compound; space group; system; method; remark; substitution energy [eV]
AgAu₇In₂Sn₂; C2/m, no. 12; bismuth substituting for tin, site fraction 1/4; r²SCAN+SOC; doubtful: it includes the strain energy of another functional's geometry; 0.32
Al₂MgSe₄; -; indium substituting for aluminum in a sheet, site fraction 1/8; HSE; doubtful: it includes the strain energy of another functional's geometry; 0.85
As₅Nb₄Rh₅; I-4, no. 82; antimony substituting for arsenic (8-fold site), site fraction 1/15; optB88-vdW; doubtful: it includes the strain energy of another functional's geometry; 0.13
Cr₂MgTe₄; I4₁/amd, no. 141; cobalt substituting for chromium, site fraction 1/8; GGA-PBEsol; -; 0.43